First-principles data

1. tetragonal Pb1 S1 Se2 Sn3 Te1 (space group I4/mmm, tetragonal): HSE06 hybrid DFT (remark: doubtful: it includes the strain energy of another functional's geometry) ΔH_mix relative to Sn₄SSe₂Te (P4/mmm) and Pb₄SSe₂Te (P4/mmm) 1.607 meV atom⁻¹
2. tetragonal Pb7 S2 Se4 Sn1 Te2 (space group I4/mmm, tetragonal): GGA-PBEsol (remark: doubtful: the cell and its end members may not have kept one structure) ΔH_mix relative to Sn₄SSe₂Te (P4/mmm) and Pb₄SSe₂Te (P4/mmm) 7.597 meV atom⁻¹